According to PBE, MgZnO2 (Cmmm) (remark: doubtful) has a hole effective mass m_h* harmonically averaged over directions of 1.906 mₑ.

According to PBE, MgCdSn2O6 (R3) has a hole effective mass m_h* harmonically averaged over directions of 2.346 mₑ, a Voigt–Reuss–Hill shear modulus of 56.48 GPa, a Young's modulus (Voigt–Reuss–Hill average) of 148.3 GPa, an elastic stiffness constant C11 of 256.1 GPa and an elastic stiffness constant C12 of 119.5 GPa.

At the r2SCAN+D3(BJ) level, mercury monobromide (I4/mmm) (+1.12% shear strain between [110] and [001]) shows a hole effective mass m_h* harmonically averaged over directions of 0.787 mₑ, an E(ε) − E(0) of 0.097 meV atom⁻¹ and a shearing stress of 0.092 GPa.

According to GLLB-SC, potassium lithium bismuth oxide (KLi6BiO6) (R-3m) (remark: doubtful) has a hole effective mass m_h* harmonically averaged over directions of 1.695 mₑ.

According to WC, beta-trisilicon tetranitride (-2.25% biaxial strain in the (10-10) plane) has a hole effective mass m_h* harmonically averaged over directions of 1.024 mₑ.

According to PBE, Al6AsP2Sb3 (Cm) (+0.8% uniaxial strain along [001]) has a hole effective mass m_h* harmonically averaged over directions of 0.210 mₑ, an E(ε) − E(0) of 0.511 meV atom⁻¹ and a tension-positive uniaxial stress of 0.774 GPa.

According to LDA, rutile-type silicon(IV) oxide has a hole effective mass m_h* harmonically averaged over directions of 1.225 mₑ.

According to PBE, strontium calcium germanide (SrCaGe) (Pnma) has a hole effective mass m_h* harmonically averaged over directions of 0.396 mₑ.

At the PBE level, aluminum orthoarsenate (I-4) (remark: doubtful) shows a hole effective mass m_h* harmonically averaged over directions of 5.840 mₑ.

As measured, unstrained SiC (4H, P63mc) has a hole mass of 1 m_e (density-of-states). According to PBEsol, 27R-carborundum (-1% uniaxial strain along [1-100]) has a hole effective mass m_h* harmonically averaged over directions of 0.690 mₑ, an E(ε) − E(0) of 1.536 meV atom⁻¹ and a tension-positive uniaxial stress of -4.705 GPa.

According to LDA, Zn3S2Se (P3m1) (-2.4% biaxial strain in the (11-20) plane) has a hole effective mass m_h* harmonically averaged over directions of 0.301 mₑ.

At the LDA level, lead zinc oxide (PbZnO2) (P4mm) (+1.2% uniaxial strain along [110]) (remark: doubtful) shows a hole effective mass m_h* harmonically averaged over directions of 0.838 mₑ.

According to mBJ, scandium indium nitride (ScInN2) (R-3m) has a hole effective mass m_h* harmonically averaged over directions of 0.485 mₑ.

According to PBEsol, GeSi2O6 (C2) (remark: doubtful) has a hole effective mass m_h* harmonically averaged over directions of 3.422 mₑ.

According to r2SCAN, Ge3SnZr2O9 (Cmmm) (at 12 GPa) (remark: doubtful) has a hole effective mass m_h* harmonically averaged over directions of 1.436 mₑ.

Experimentally, unstrained GaN (hexagonal, P63mc) has a hole mass of 0.8 m_e (300 K). According to PBE+D3(BJ), gallium mononitride (-1.5% biaxial strain in the (0001) plane) has a hole effective mass m_h* harmonically averaged over directions of 0.419 mₑ, an E(ε) − E(0) of 6.825 meV atom⁻¹ and a mean biaxial stress (tension positive) of -6.219 GPa.

At the PBE level, a 2D sheet of SnGeBi4Te8 (+2.4% biaxial strain in its plane) (remark: doubtful) shows a hole effective mass m_h* harmonically averaged over directions of 0.756 mₑ.

In experiments on ZnS (phase not stated), the hole mass is 0.57 m_e (weighted average). At the PW91 level, 10H-zinc monosulfide (P6_3mc) shows a hole effective mass m_h* harmonically averaged over directions of 0.405 mₑ.

At the LDA level, potassium bismuth telluride (KBiTe2) (R-3m) (remark: doubtful) shows a hole effective mass m_h* harmonically averaged over directions of 0.966 mₑ.

According to MS2, Cd6HgSeTe6 (Cm) has a hole effective mass m_h* harmonically averaged over directions of 0.149 mₑ.

According to LDA, Sn5MgO6 (P4mm) has a hole effective mass m_h* harmonically averaged over directions of 1.494 mₑ.

According to LDA, zirconium(IV) bromide (P2/c) (remark: doubtful) has a hole effective mass m_h* harmonically averaged over directions of 0.864 mₑ.

At the LDA level, LiYPCl (R3m) (+0.75% biaxial strain in the (0001) plane) shows a hole effective mass m_h* harmonically averaged over directions of 1.738 mₑ.

At the PBEsol level, beta-Li2SO4 (P21/c) (remark: doubtful) shows a hole effective mass m_h* harmonically averaged over directions of 6.401 mₑ.